Computed values

[r²SCAN+rVV10] (-111)-oriented HfF₄ surface, ligand transfer F* + Hhfac → hfac* + HF, which hands hfac to a top Hf atom (originally bonded to 6 F), 1.78 nm² cell: d(O–Hf) of the new bond in the product = 2.09 Å
[r²SCAN+rVV10] amorphous HfO2 with 6.7 OH per nm², reaction C3H9OSi* + H2O → C3H10OSi + OH* at a full inhibitor layer of (diethylamino)trimethylsilane (bound by SiMe3(NEt2) + H* → SiC3H9* + C4H11N; 2.5 per nm²), 1.19 nm² cell (remark: one patch of a glass that a learned potential made): newly formed O-Hf bond length in the product = 2.00 Å